Simulation summary

PBEsol gives diffusion of Al along the boundary of a Σ7 (321)[-111] symmetric tilt bicrystal of fcc Cu (remark: the same calculation in r2SCAN missed its lab check) a segregation energy relative to the most stable site in bulk Cu (negative = favourable) of -0.18 eV.